compound & system & method & remark & quadrupole coupling C_Q of ¹⁷O [MHz] \\
\hline
amorphous form of InGaZnO₄ & O atom (bonded to 1 In, 1 Ga and 1 Zn; 3.76 Å from the defect) at an O vacancy (charge +2; the missing O was bonded to 1 Ga and 3 Zn; nearest metals Zn at 2.1 Å, Zn at 2.1 Å, Ga at 2.1 Å, Zn at 2.3 Å and Ga at 3.1 Å) & LAK on r²SCAN geometries & such values missed their lab check; a learned potential made the glass & -3.71 \\